DFT results

crystal	symmetry	case	functional	remark	result
amorphous gallium-zinc oxide (1:2 Ga:Zn)	-	Ga atom (neighbours O at 1.82, 1.89 and 1.90 Å; H at 1.56 Å; nearest metal Zn at 2.83 Å; 1.56 Å from the defect) at interstitial H (charge -1; as H on metal; nearest metals Ga at 1.6 Å, Ga at 2.4 Å, Zn at 3.0 Å, Zn at 3.2 Å and Zn at 3.3 Å)	LAK ΔSCF on r2SCAN geometries	not checked against measurements; a learned potential made the glass; usually not the lowest form at this charge; includes a lasting rearrangement of the glass; without the cell's charged background, about 0.2 eV higher per unit of positive charge	Ga 2p binding energy relative to the average for gallium in the defect-free film -0.20 eV
amorphous Ga-Zn oxide (Ga:Zn = 2:1)	-	Ga atom (with a share of the trapped electrons; neighbours O at 1.79, 1.97 and 1.99 Å; nearest metal Ga at 2.44 Å; 1.23 Å from the defect) at an O vacancy (charge 0; the missing O was bonded to 2 Ga and 1 Zn; nearest metals Ga at 1.2 Å, Ga at 1.5 Å, Zn at 2.7 Å, Ga at 3.5 Å and Zn at 3.6 Å)	LAK ΔSCF on r2SCAN geometries	not checked against measurements; a learned potential made the glass; includes a lasting rearrangement of the glass	Ga 2p binding energy relative to the average for gallium in the defect-free film -0.29 eV
non-crystalline In–Ga–Zn oxide with [In]:[Ga]:[Zn] = 1:1:4	-	Ga atom (neighbours O at 1.83, 1.85 and 1.87 Å; H at 1.61 Å; nearest metal Zn at 3.02 Å; 1.61 Å from the defect) at an O vacancy holding one H (charge +1; as H on metal; the missing O was bonded to 2 Ga and 2 Zn; nearest metals Ga at 1.8 Å, Ga at 1.9 Å, Zn at 2.5 Å, Zn at 2.7 Å and Zn at 3.3 Å)	r2SCAN ΔSCF	not checked against measurements; a learned potential made the glass; includes a lasting rearrangement of the glass; without the cell's charged background, about 0.2 eV higher per unit of positive charge	Ga 2p binding energy relative to the average for gallium in the defect-free film 0.28 eV
cubic GaP	-	vacancy-oxygen pair (Vac(Ga)–O(P)), charge -2, atom: Ga with 1 O at 1.99 Å and 3 P at 2.38 to 2.40 Å, 2.0 Å from the defect	HSE06 ΔSCF on r2SCAN geometries	such values missed their lab check, which had only other elements; one k-point can split like atoms by about 0.3 eV; it probably gave Ga-O's shift in GaAs the wrong sign	Ga 2p core-level binding energy shift from the defect-free crystal -0.03 eV
amorphous In-Ga-Zn oxide (In:Ga:Zn = 3:1:2)	-	metal with a share of the trapped electrons at interstitial H (charge -1; with two electrons trapped on metals)	LAK ΔSCF on r2SCAN geometries	not checked against measurements; a learned potential made the glass; without the cell's charged background, about 0.2 eV higher per unit of positive charge; most sites may ionize in a larger cell; some sites include a lasting rearrangement of the glass; most sites are probably less stable than at charge +1	average Ga 2p chemical shift at 7 gallium sites from the mean gallium binding energy in the defect-free film -0.69 eV; lowest Ga 2p binding energy shift among 7 Ga sites with respect to the Ga average in the defect-free film -1.06 eV; Ga 2p binding energy minus its mean over Ga atoms in the defect-free film, highest of 7 sites where the atom in question is Ga -0.29 eV
Al2O3/GaN(0001)	-	Ga atom (bonded to 3 N at 1.85 to 1.87 Å; 2.4 Å from the defect's centre; 1.8 Å into the GaN from the interface at the N face (000-1) of GaN) at an N vacancy (charge +3; 0.9 Å into the GaN from the interface at the N face (000-1) of GaN) in a stack	HSE06 ΔSCF	atoms' shifts narrowly missed their lab check; one small model of the interface; the glass has partly ordered	Ga 2p core-level shift (CLS) referenced to the same atom in the defect-free cell 2.07 eV
epitaxial Al0.25Ga0.75N on GaN(0001) with no misfit strain relaxation	-	Ga atom (bonded to 4 N at 1.94 to 1.96 Å; 3.4 Å from the defect's centre; 1.6 Å into the GaN from the interface at the N face (000-1) of GaN) at interstitial H (charge +1; 2.8 Å into the GaN from the interface at the N face (000-1) of GaN) in a stack	HSE06 ΔSCF	atoms' shifts narrowly missed their lab check; one small model of the interface; the alloy is an ordered stand-in	EB(Ga 2p) − ⟨EB⟩(Ga 2p inside defect-free GaN) 0.34 eV
glassy Ga2O3	-	Ga atom (with a share of the trapped electrons; neighbours O at 1.87, 1.91 and 1.91 Å; nearest metal Ga at 2.49 Å; 1.65 Å from the defect) at an O vacancy holding one H (charge -1; as H on metal; the missing O was bonded to 3 Ga; nearest metals Ga at 1.4 Å, Ga at 1.7 Å, Ga at 2.1 Å, Ga at 3.1 Å and Ga at 3.5 Å)	r2SCAN ΔSCF	not checked against measurements; a learned potential made the glass; metals trap two of the electrons; without the cell's charged background, about 0.2 eV higher per unit of positive charge	Ga 2p binding energy relative to the average for gallium in the defect-free film -0.69 eV
wurtzite GaN	P63mc	interstitial Ir, charge +3, atom: Ga with 4 N at 1.81 to 2.10 Å and 1 Ir at 2.33 Å, 2.3 Å from the defect	PBEsol ΔSCF on r2SCAN geometries	such values missed their lab check, which had only other elements	Ga 2p core-level binding energy shift from the defect-free crystal 1.90 eV
non-crystalline In–Ga–Zn oxide with [In]:[Ga]:[Zn] = 1:4:1	-	nearest metal to an H on metal at an O vacancy holding two H (charge 0)	HSE06 ΔSCF on r2SCAN geometries	not checked against measurements; a learned potential made the glass; some sites include a lasting rearrangement of the glass	average Ga 2p chemical shift at 11 gallium sites from the mean gallium binding energy in the defect-free film -0.16 eV; lowest Ga 2p binding energy shift among 11 Ga sites with respect to the Ga average in the defect-free film -0.57 eV; Ga 2p binding energy minus its mean over Ga atoms in the defect-free film, highest of 11 sites where the atom in question is Ga 0.12 eV; intersite spread in the chemical shift of the Ga 2p photoelectron binding energy (1σ, restricted to the 11 sites where that atom is Ga) 0.21 eV
non-crystalline In–Ga–Zn oxide with [In]:[Ga]:[Zn] = 1:3:6	-	Ga atom (neighbours O at 1.83, 1.88 and 1.94 Å; H at 1.57 Å; nearest metal Zn at 3.04 Å; 1.57 Å from the defect) at an O vacancy with one H 4.2 Å away (charge -1; as H on metal; the missing O was bonded to 1 Ga and 3 Zn; the metals nearest to the vacant site are Zn at 1.4 Å, Zn at 1.4 Å, Zn at 1.6 Å, Zn at 3.4 Å and Zn at 3.4 Å)	LAK ΔSCF on r2SCAN geometries	not checked against measurements; a learned potential made the glass; metals trap two of the electrons, and in HSE06 such forms are almost never as stable as charge +1; without the cell's charged background, about 0.2 eV higher per unit of positive charge	Ga 2p binding energy relative to the average for gallium in the defect-free film -0.27 eV
wurtzite AlN	-	sulfur-gallium pair (S(N)–Ga(Al)), charge -1, atom: Ga with 3 N at 2.06 to 2.08 Å, 1 S at 2.44 Å and 2 Al at 2.44 to 2.45 Å, part of the defect	HSE06 ΔSCF on r2SCAN geometries	such values missed their lab check, which had only other elements	Ga 2p core-level binding energy shift relative to substitutional Ga on the Al site in charge state 0 -1.73 eV
amorphous Al2O3/amorphous InGaZnO4 heterostructure	-	Ga atom (bonded to 4 O at 1.80 to 1.91 Å; 4.6 Å from the defect's centre; 4.5 Å into the amorphous InGaZnO4 from the interface) at an O vacancy with added H (charge +3; 1.6 Å into the amorphous InGaZnO4 from the interface) in a stack	r2SCAN ΔSCF on HSE06 geometries	atoms' shifts narrowly missed their lab check; one small model of the interface; includes a wider rearrangement of the stack; an unsure alignment; atoms move off their sites; the passivant doesn't stay bonded at the defect	Ga 2p core-level shift (CLS) referenced to the same atom in the defect-free cell 0.71 eV
amorphous In-Ga oxide (In:Ga = 3:1)	-	Ga atom (neighbours O at 1.82, 1.85 and 1.86 Å; H at 1.56 Å; nearest metal Ga at 3.01 Å; 1.56 Å from the defect) at an O vacancy holding two H (charge +2; as one H on metal and a hydroxyl; the missing O was bonded to 2 In and 2 Ga; nearest metals Ga at 1.8 Å, In at 2.4 Å, Ga at 2.4 Å, In at 2.4 Å and Ga at 3.4 Å)	r2SCAN ΔSCF	not checked against measurements; a learned potential made the glass; without the cell's charged background, about 0.2 eV higher per unit of positive charge	Ga 2p binding energy relative to the average for gallium in the defect-free film -0.18 eV
amorphous gallium-zinc oxide (5:1 Ga:Zn)	-	Ga atom (neighbours O at 1.88, 1.89, 1.93 and 1.98 Å; H at 1.68 Å; nearest metal Ga at 2.78 Å; 1.68 Å from the defect) at interstitial H (charge -1; as H on metal; nearest metals Ga at 1.7 Å, Ga at 1.8 Å, Ga at 2.8 Å, Ga at 3.0 Å and Ga at 3.6 Å)	r2SCAN ΔSCF	not checked against measurements; a learned potential made the glass; usually not the lowest form at this charge; includes a lasting rearrangement of the glass; without the cell's charged background, about 0.2 eV higher per unit of positive charge	Ga 2p binding energy relative to the average for gallium in the defect-free film -0.30 eV
4H-SiC	P6_3mc, hexagonal	gallium-arsenic pair (Ga(Si)–As(Si)), 4H polytype, charge 0, on the Si site with 4 C at 1.88 to 1.89 Å and the Si site with 4 C at 1.89 to 1.90 Å, atom: Ga with 4 C at 1.99 to 2.01 Å, part of the defect	PBEsol ΔSCF on r2SCAN geometries	such values missed their lab check, which had only other elements	Ga 2p core-level binding energy shift relative to substitutional Ga on the Si site in charge state -1 0.43 eV
Al2O3/Al0.25Ga0.75N(0001)	-	Ga atom (bonded to 1 H at 1.66 Å, 3 N at 1.97 to 2.04 Å and 1 O at 2.01 Å; bonded to the added H; 0.8 Å into the Al0.25Ga0.75N from the interface at the Ga face (0001) of Al0.25Ga0.75N) at interstitial H (charge -1; 0.3 Å into the amorphous Al2O3 from the interface at the Ga face (0001) of Al0.25Ga0.75N) in a stack	PBEsol ΔSCF on HSE06 geometries	atoms' shifts narrowly missed their lab check; one small model of the interface; the glass has partly ordered	Ga 2p core-level shift (CLS) referenced to the same atom in the defect-free cell -0.79 eV; Ga 2p core-level shift in the initial-state approximation, with respect to the same atom in the absence of the defect -0.73 eV; Ga 2p ΔBE, final-state part (with defect minus without, same atom) -0.06 eV
amorphous In-Ga oxide (In:Ga = 2:1)	-	Ga atom (neighbours O at 1.81, 1.86, 1.92 and 1.97 Å; nearest metal Ga at 2.85 Å; 3.72 Å from the defect) at an O vacancy (charge +2; the missing O was bonded to 2 In and 1 Ga; nearest metals Ga at 2.0 Å, In at 2.3 Å, In at 2.5 Å, Ga at 2.7 Å and In at 3.0 Å)	LAK ΔSCF on r2SCAN geometries	not checked against measurements; a learned potential made the glass; without the cell's charged background, about 0.2 eV higher per unit of positive charge	Ga 2p binding energy relative to the average for gallium in the defect-free film 0.41 eV
amorphous gallium-zinc oxide (1:1 Ga:Zn)	-	Ga atom (neighbours O at 1.75, 1.76 and 1.79 Å; nearest metal Ga at 2.95 Å; 2.86 Å from the defect) at an O vacancy (charge +2; the missing O was bonded to 2 Ga and 1 Zn; nearest metals Zn at 2.0 Å, Ga at 2.2 Å, Ga at 2.9 Å, Zn at 3.3 Å and Ga at 3.5 Å)	HSE06 ΔSCF on r2SCAN geometries	not checked against measurements; a learned potential made the glass; without the cell's charged background, about 0.2 eV higher per unit of positive charge	Ga 2p binding energy relative to the average for gallium in the defect-free film 1.28 eV
ZB GaAs	-	lithium-carbon pair (Li(i)–C(As)), charge 0, atom: Ga with 1 C at 2.10 Å, 3 As at 2.48 to 2.59 Å and 1 Li at 2.62 Å, 2.1 Å from the defect	PBEsol ΔSCF on r2SCAN geometries	such values missed their lab check, which had only other elements; one k-point can split like atoms by about 0.3 eV	Ga 2p core-level binding energy shift from the defect-free crystal 0.03 eV
amorphous indium-gallium oxide (1:5 In:Ga)	-	Ga atom (with a share of the trapped electrons; neighbours O at 1.87, 1.88 and 1.93 Å; nearest metal Ga at 2.41 Å; 3.5 Å from the defect) at interstitial H (charge -1; as a hydroxyl; nearest metals Ga at 2.3 Å, Ga at 2.5 Å, Ga at 2.6 Å, Ga at 2.7 Å and Ga at 2.9 Å)	LAK ΔSCF on r2SCAN geometries	not checked against measurements; a learned potential made the glass; metals trap two of the electrons, and in HSE06 such forms are almost never as stable as charge +1; includes a lasting rearrangement of the glass; without the cell's charged background, about 0.2 eV higher per unit of positive charge	Ga 2p binding energy relative to the average for gallium in the defect-free film -0.85 eV
non-crystalline InGaZnO4 formed by cooling at 270 kelvin per picosecond	-	Ga atom (neighbours O at 1.87, 1.87 and 1.91 Å; H at 1.51 Å; nearest metal In at 2.96 Å; 1.51 Å from the defect) at an O vacancy with one H 4.0 Å away (charge -1; as H on metal; the missing O was bonded to 2 In and 1 Ga; the metals nearest to the vacant site are Zn at 1.7 Å, In at 2.0 Å, In at 2.5 Å, Zn at 3.0 Å and Ga at 3.5 Å)	r2SCAN ΔSCF	not checked against measurements; a learned potential made the glass; it may ionize in a larger cell; metals trap two of the electrons, and in HSE06 such forms are almost never as stable as charge +1; without the cell's charged background, about 0.2 eV higher per unit of positive charge	Ga 2p binding energy relative to the average for gallium in the defect-free film -0.16 eV
amorphous indium-gallium oxide (1:1 In:Ga)	-	Ga atom (with a share of the trapped electrons; neighbours O at 1.87, 1.97 and 2.04 Å; nearest metal Ga at 2.54 Å; 3.99 Å from the defect) at an O vacancy holding one H (charge -1; as H on metal; the missing O was bonded to 2 In and 2 Ga; nearest metals Ga at 1.9 Å, In at 2.1 Å, In at 2.2 Å, Ga at 2.3 Å and Ga at 3.6 Å)	LAK ΔSCF on r2SCAN geometries	not checked against measurements; a learned potential made the glass; metals trap two of the electrons, and in HSE06 such forms are almost never as stable as charge +1; without the cell's charged background, about 0.2 eV higher per unit of positive charge	Ga 2p binding energy relative to the average for gallium in the defect-free film -0.52 eV
alpha-Al2O3	R-3c	Ga on Al's site next to Zr on Al's site, charge +1, atom: Ga with 6 O at 1.88 to 2.10 Å, part of the defect	PBEsol ΔSCF on r2SCAN geometries	such values missed their lab check, which had only other elements	Ga 2p core-level binding energy shift relative to substitutional Ga on the Al site in charge state 0 0.51 eV
amorphous In-Ga-Zn oxide (In:Ga:Zn = 3:1:1)	-	nearest metal to an H on metal at an O vacancy holding one H (charge +1)	LAK ΔSCF on r2SCAN geometries	not checked against measurements; a learned potential made the glass; without the cell's charged background, about 0.2 eV higher per unit of positive charge; some sites include a lasting rearrangement of the glass	average Ga 2p chemical shift at 8 gallium sites from the mean gallium binding energy in the defect-free film 0.15 eV; lowest Ga 2p binding energy shift among 8 Ga sites with respect to the Ga average in the defect-free film -0.32 eV; Ga 2p binding energy minus its mean over Ga atoms in the defect-free film, highest of 8 sites where the atom in question is Ga 0.63 eV; ΔEB(Ga 2p) averaged over the 3 sites with a first coordination shell of 3 O and 1 H, measured from the mean Ga value in the film without defects 0.04 eV; ΔEB(Ga 2p) averaged over the 5 sites with a first coordination shell of 4 O and 1 H, measured from the mean Ga value in the film without defects 0.21 eV; average In 3d chemical shift at 10 indium sites from the mean indium binding energy in the defect-free film 0.14 eV
non-crystalline In–Ga–Zn oxide with [In]:[Ga]:[Zn] = 2:1:2	-	metal with a share of the trapped electrons at an O vacancy holding one H (charge -1; with two electrons trapped on metals)	r2SCAN ΔSCF	not checked against measurements; a learned potential made the glass; without the cell's charged background, about 0.2 eV higher per unit of positive charge; most sites may ionize in a larger cell; some sites aren't minima in HSE06; some sites include a lasting rearrangement of the glass; most sites are probably less stable than at charge +1	average Ga 2p chemical shift at 8 gallium sites from the mean gallium binding energy in the defect-free film -0.50 eV; lowest Ga 2p binding energy shift among 8 Ga sites with respect to the Ga average in the defect-free film -0.70 eV; Ga 2p binding energy minus its mean over Ga atoms in the defect-free film, highest of 8 sites where the atom in question is Ga -0.32 eV; average In 3d chemical shift at 28 indium sites from the mean indium binding energy in the defect-free film -0.31 eV; lowest In 3d binding energy shift among 28 In sites with respect to the In average in the defect-free film -0.82 eV; In 3d binding energy minus its mean over In atoms in the defect-free film, highest of 28 sites where the atom in question is In 0.08 eV
monoclinic ZrO2	P2_1/c, monoclinic	gallium-fluorine pair (Ga(Zr)–F(O)), charge -2, on the O site with 3 Zr at 2.05 to 2.16 Å, atom: Ga with 5 O at 2.05 to 2.62 Å and 1 F at 2.34 Å, part of the defect	HSE06 ΔSCF on r2SCAN geometries	such values missed their lab check, which had only other elements	Ga 2p core-level binding energy shift relative to substitutional Ga on the Zr site in charge state -1 -2.39 eV
amorphous In-Ga-Zn oxide (In:Ga:Zn = 2:3:1)	-	Ga atom (with a share of the trapped electrons; neighbours O at 1.89, 1.91 and 2.04 Å; nearest metal Zn at 2.62 Å; 1.51 Å from the defect) at an O vacancy (charge 0; the missing O was bonded to 2 Ga and 1 Zn; nearest metals Ga at 1.5 Å, Zn at 1.8 Å, In at 2.5 Å, Ga at 3.0 Å and Zn at 3.2 Å)	HSE06 ΔSCF on r2SCAN geometries	not checked against measurements; a learned potential made the glass	Ga 2p binding energy relative to the average for gallium in the defect-free film -0.76 eV
SiO2/GaN stack with interfaces on the polar GaN faces	-	Ga atom (bonded to 4 N at 1.89 to 1.92 Å; 1.9 Å from the defect's centre; 1.5 Å into the GaN from the interface at the N face (000-1) of GaN) at an N dangling bond (backed by three Ga) (charge 0; spin moment 1 μB; 1.1 Å into the GaN from the interface at the N face (000-1) of GaN) in a stack	r2SCAN ΔSCF on HSE06 geometries	atoms' shifts narrowly missed their lab check; one small model of the interface; the mean of any spin-split line	Ga 2p core-level shift (CLS) referenced to the same atom in the defect-free cell -0.11 eV
Al2SiO5/GaN(0001)	-	Ga atom (bonded to 1 F at 1.84 Å and 3 N at 1.92 to 1.94 Å; bonded to the added F; 1.0 Å into the GaN from the interface at the Ga face (0001) of GaN) at a Ga dangling bond (backed by three N) with added F (charge 0; 0.2 Å into the GaN from the interface at the Ga face (0001) of GaN) in a stack	PBEsol ΔSCF on HSE06 geometries	atoms' shifts narrowly missed their lab check; one small model of the interface	Ga 2p core-level shift (CLS) referenced to the same atom in the defect-free cell 0.69 eV; Ga 2p core-level shift in the initial-state approximation, with respect to the same atom in the absence of the defect 0.35 eV; Ga 2p ΔBE, final-state part (with defect minus without, same atom) 0.34 eV
amorphous Al2O3/amorphous In3GaZn2O8 heterostructure	-	Ga atom (bonded to 4 O at 1.78 to 1.92 Å; 2.6 Å from the defect's centre; 0.9 Å into the amorphous In3GaZn2O8 from the interface) at an O vacancy with added H (charge +3; 0.9 Å into the amorphous In3GaZn2O8 from the interface) in a stack	r2SCAN ΔSCF on HSE06 geometries	atoms' shifts narrowly missed their lab check; one small model of the interface; includes a wider rearrangement of the stack; atoms move off their sites; the passivant doesn't stay bonded at the defect	EB − ⟨EB⟩ for Ga 2p (average taken inside the amorphous In3GaZn2O8 without the defect) 0.47 eV
non-crystalline In–Ga–Zn oxide with [In]:[Ga]:[Zn] = 3:2:1	-	Ga atom (neighbours O at 1.82, 1.83, 1.84 and 1.93 Å; nearest metal In at 3.10 Å; 2.08 Å from the defect) at an O vacancy (charge +2; the missing O was bonded to 1 In, 1 Ga and 1 Zn; nearest metals Ga at 2.1 Å, Zn at 2.1 Å, In at 2.2 Å, Ga at 3.1 Å and Ga at 3.3 Å)	LAK ΔSCF on r2SCAN geometries	not checked against measurements; a learned potential made the glass; without the cell's charged background, about 0.2 eV higher per unit of positive charge	Ga 2p binding energy relative to the average for gallium in the defect-free film 0.53 eV